DFT results

According to r²SCAN, an O vacancy with added 2 F near the interface of amorphous HfO2 on amorphous InGa3Zn2O8 (0.1 Å into the amorphous HfO2 from interface 2) (remark: one site in one model; the defect moves or rebonds away from this site; a lower structure may be missing; not checked against measurements) has a binding energy (positive if bound) relative to 2 separate atoms of interstitial F 4.0 Å into the amorphous HfO2 (Fermi level at mid-gap of amorphous InGa3Zn2O8) of 0.26 eV and a binding energy (positive if bound) relative to 2 separate atoms of interstitial F 4.0 Å into the amorphous HfO2 (Fermi level at the CBM of amorphous InGa3Zn2O8) of 0.26 eV.